We ran DFT-PBE on BGaIn₂N₄ in Cm, #8 and found that its theoretical density is 6.149 g/cm3, its ⟨dNN⟩ is 1.811 Å, its lattice constant a is 11.93 Å, its lattice parameter b is 3.313 Å, its lattice parameter c is 5.571 Å and its conventional unit-cell parameter β is 116.1 degrees. We ran LDA (VWN) on a sheet of AlSb and found that its electronic DOS in a window of about ±0.2 eV centered on the Fermi energy is 0.474 states/eV per atom. We ran optB88-vdW on AlPt3 in Pm-3m (on the lattice of FePt3) and found that its lowest ω_opt(Γ) (< 0 if imaginary) is 96.14 cm-1. We ran PBE0@PBE on Li₂HfMoO₆ (lithium hafnium molybdenum oxide) in C2, #5 and found that its calculated minimum direct band gap is 5.255 eV. When WSe₃ (tungsten selenide) in C2/m, #12 is calculated with DFT-PBE, the electronic DOS in a window of about ±0.4 eV centered on the Fermi energy is 0.554 states/eV per atom. When a sheet of HfSe₂ (hafnium selenide) is calculated with revPBE, the conduction-band effective mass is 0.31 m_e. When AlAs₂In₂P in Cm, #8 (+1.6% uniaxial strain along [010]) is calculated with B3LYP, the calculated band gap Eg is 1.95 eV. We ran WC on the Fe-Co-Pt compound Fe₅Co₃Pt₂ in P4/mmm, #123 and found that its electronic DOS in a window of about ±0.2 eV centered on the Fermi energy is 0.710 states/eV per atom, its DOS spin polarization near EF is -49.98 % and its maximum local spin moment is 2.798 Bohr magnetons. We ran TPSS on ScIn₃O₆ (scandium indium oxide) in Cm, #8 and found that its mean atomic volume is 13.2 A^3/atom. When GeO₄Si in P2₁, #4 (at 4 GPa) is calculated with HSE06@PBE, the calculated minimum direct band gap is 6.558 eV. When GeMgN₄Si₂ in I4̄, #82 (at 8 GPa) is calculated with DFT-r2SCAN (remark: doubtful: the gap is so narrow that the bands may be crossed or inverted), the calculated band gap Eg is 0.03 eV. When PtNiSi2 in Pmc21 (-2% biaxial strain in the (010) plane) is calculated with DFT (LDA), the electronic DOS in a window of about ±0.2 eV centered on the Fermi energy is 0.261 states/eV per atom, the ΔE vs. the undeformed cell is 10.64 meV per atom and the direction-averaged in-plane stress σip (positive for tension) is -6.434 GPa. When a sheet of NbWS₄ (niobium tungsten sulfide) (+1.6% biaxial strain in its plane) is calculated with MACE-MPA-0 (machine-learned potential), the lowest ω_opt(Γ) (< 0 if imaginary) is 98.43 cm-1. When LuNd2Ni3Si6 in Cmmm is calculated with DFT-PBE, the mean atomic volume is 17.1 A^3/atom. When MgZn₂O₃ (magnesium zinc oxide) in P3̄m1, #164 (+1.5% biaxial strain in the (0001) plane) is calculated with DFT-PBEsol, the lowest ω_opt(Γ) (< 0 if imaginary) is 113.4 cm-1 and the mean electronic dielectric constant ε∞ is 4.540. We ran MACE-MPA-0 (machine-learned potential) on TlInI₂ (thallium indium iodide) in P4/mmm, #123 and found that its Voigt–Reuss–Hill shear modulus is 7.17 GPa, its VRH Young's modulus is 18.89 GPa, its C11 is 30.06 GPa, its C12 is 10.82 GPa, its C13 is 10.67 GPa and its C33 is 30.72 GPa.